Computed values

ordered LaIn0.75Ga0.25 (#123) | DFT-r2SCAN | g(EF) 0.42 per eV per atom
C8H4N8Tl2 (#15) | r2SCAN+rVV10 | me* 3.40 m₀
Cu6BeSnS8 (F-43m) | DFT-r2SCAN | computed Eg (with SOC) 0.00 eV
Pd6UCa (#123) | DFT-r2SCAN | heat of formation -0.66 eV per atom
Sn5CaSr2 (#63) | DFT-r2SCAN | cell volume per atom 30.5 Å^3/atom
Nb2NiGa3 (P63/mmc) | DFT-r2SCAN | ⟨q_Bader⟩(Nb) 0.73 e | ⟨q_Bader⟩(Ni) -0.64 e | ⟨q_Bader⟩(Ga) -0.28 e
Ga3IrCo2 (#123) | DFT-r2SCAN | max. atomic-sphere spin moment ms 0.79 μ_B
KVO2(SO4)·3H2O (#4) | DFT-r2SCAN | slope of Eg versus pressure -6.9 meV/GPa | computed V(dE_g/dV) 0.21 eV | computed dE_g^dir/d ln V 0.35 eV | bulk modulus under hydrostatic loading 30.5 GPa
ordered Y2Mg0.5Zn2.5 (#123) | DFT-r2SCAN | ħω_p (intraband, unscreened) 3.54 eV | minimum Drude plasma frequency over polarization directions 3.04 eV | lowest volume plasmon energy Ep 12.87 eV | −ε′/ε″ (633 nm) 0.26 | solar absorptivity of the opaque material 40 % | T_lum (film thickness 10 nm) 27 %
PdEuSb (#62) | DFT-r2SCAN | max. atomic-sphere spin moment ms 6.76 μ_B | relative energy of the lowest-lying non-altermagnetic spin structure (lowest altermagnet taken as zero) -2.7 meV per magnetic atom
TiMgTeO6 (#163) | DFT-r2SCAN | electron DOS effective mass 1.4 m₀ | conduction-band effective DOS at 300 K 4e+19 cm^-3 | splitting between the lowest and second-lowest conduction bands 0.03 eV | hole mass 5.0 m₀ | mh* (DOS) 20 m₀ | valence band effective density of states Nv at 300 K 2.2e+21 cm^-3
SnAlPd14 (#123) | DFT-r2SCAN | ρλ product along the least favorable axis 10.5 ×10⁻¹⁶ Ω m²
GaNiLa4 (#15) | DFT-r2SCAN | absorptive part of the interband relative permittivity at 3 eV 11 | absorptive part of the interband relative permittivity at 5 eV 5.6
BiSn (#44) | r2SCAN+rVV10 | ⟨q_Bader⟩(Sn) 0.11 e | ⟨q_Bader⟩(Bi) -0.11 e
RaLi3Sb2 (#12) | r2SCAN+rVV10 | heat of formation -0.87 eV per atom
CaSiN2 (#14) | DFT-r2SCAN | modulus of rigidity 39.3 GPa | tensile modulus 106 GPa | Poisson's ratio 0.35 | ρ 3.18 g/cc | bulk modulus under hydrostatic loading 119 GPa | elastic anisotropy (universal index) 1.9